DFT results

monoclinic Sb2Se5 (C2/m, #12) by r²SCAN+D3(BJ) -> computed energy gap 1.35 eV
SrLa3Zn2 (P4/mmm), (101) surface, 7.2 Å film by HSEsol (remark: doubtful) -> near-Fermi-level density of states (DOS, window half-width ≈ 0.2 eV) 0.998 states/eV per atom
rhombohedral Pb3CdS2Se2 (R3m, #160) by mBEEF -> computed maximum bandgap in the neighbourhood of the Fermi energy 0.982 eV, computed energy of the lowest unoccupied state relative to the highest occupied state 0.982 eV
tetragonal CsCo2P2 (I4/mmm, #139), (100)-oriented surface, thickness t = 3.6 Å by HSE -> near-Fermi-level density of states (DOS, window half-width ≈ 0.2 eV) 0.717 states/eV per atom
cubic HfPdAgAl (F-43m, #216), aluminum-site lead, 1/8 substitution by HSE -> ΔE_sub 1.02 eV
Pd5SnTe2, neutral tellurium antisite on the palladium site (12-fold site) in a sheet, 32-atom supercell, referenced to the pure elements by r²SCAN (remark: doubtful) -> formation energy E_f 3.20 eV
orthorhombic InGa3Al2P6 (C222, #21), neutral gallium antisite on the aluminum site, 24-atom supercell, referenced to the pure elements by SOGGA (remark: doubtful: it includes the strain energy of another functional's geometry) -> formation energy E_f 0.24 eV
orthorhombic TaMoS3Se (Pmc2_1, #26), 2D form, 2L by HSE06+D3(BJ) (remark: doubtful) -> workfunction 6.16 eV
tetragonal LaIrSn3 (I4mm, #107), (100)-oriented surface, thickness t = 4.8 Å by optPBE-vdW -> near-Fermi-level density of states (DOS, window half-width ≈ 0.2 eV) 0.885 states/eV per atom
monoclinic Cd6SSe2Te3 (Cm, #8), neutral selenium monovacancy (site 2 of 2), 36-atom host supercell by M08-HX -> computed maximum bandgap in the neighbourhood of the Fermi energy 3.887 eV, computed energy of the lowest unoccupied state relative to the highest occupied state 3.887 eV
rhombohedral PtAgCu5Al (R3m, #160), (11-20)-oriented surface, thickness t = 10.4 Å by vdW-DF-C09 -> near-Fermi-level density of states (DOS, window half-width ≈ 0.2 eV) 0.340 states/eV per atom
MnAl2Ge, (001) film, about 8 Å thick (on the ordered crystal's own axes), with In for the outermost Al by HSE -> net spin moment 0.85 μB/atom